With DFT (r2SCAN), we obtain for rock-salt CsCl (space group Fm-3m) (remark: doubtful: it includes the strain energy of another functional's geometry) a total energy with respect to the CsCl structure type of 2.24 meV per atom.